Task: estimate the PBEsol result for C: diamond with 1 S, 2 Si and 1 H added, and 3 C removed, in charge state −1, structure 3b77d4.
Answer: relative energy (starting structure = 0) -7.01 eV

Task: estimate the PBEsol result for Si: the Si(001) surface with 1 Sb, 1 Si and 3 H added, structure 96fa54.
Answer: relative energy (starting structure = 0) -0.03 eV

Q: What does DFT (r2SCAN) give for HfO2: polar orthorhombic HfO2 with 1 Al and 3 H added, and 1 Hf removed, structure be2026?
A: The relative energy (starting structure = 0) is -1.14 eV.

Task: estimate the PBEsol result for Al2O3: the α-Al2O3(0001) surface with 1 Cl, 1 F and 2 H added, and 1 O removed, structure 382138.
Answer: relative energy (starting structure = 0) -0.14 eV

Task: estimate the PBEsol result for GaAs: the GaAs(110) surface with 1 O, 1 S and 2 H added, structure c2fa44.
Answer: relative energy (starting structure = 0) -1.68 eV

Q: What does PBEsol give for GaN: GaN with 2 N and 2 H added, in charge state +2, structure 9c7de8?
A: The relative energy (starting structure = 0) is -3.18 eV.

Task: estimate the PBEsol result for Ge: germanium with 2 N and 1 Si added, in charge state +2, structure 753262.
Answer: relative energy (starting structure = 0) -0.73 eV

Q: What does PBEsol give for SiO2: α-quartz with 1 B, 2 O and 1 H added, structure f4c23f?
A: The relative energy (starting structure = 0) is -0.13 eV.

Task: estimate the PBEsol result for Ru: the Ru(0001) surface with 2 C and 2 O added, structure e8f01d.
Answer: relative energy (starting structure = 0) -0.76 eV

Task: estimate the PBEsol result for SiC: 4H-SiC with 1 C and 1 N added, and 2 Si removed, structure 6a15bf.
Answer: relative energy (starting structure = 0) -0.49 eV

Task: estimate the PBEsol result for ZrO2: monoclinic ZrO2 with 1 N, 1 Ti and 1 H added, and 1 Zr removed, in charge state −2, structure 427e2e.
Answer: relative energy (starting structure = 0) -2.23 eV

Q: What does DFT (r2SCAN) give for InP: the InP(110) surface with 2 O and 1 S added, structure 66dc1c?
A: The relative energy (starting structure = 0) is -0.58 eV.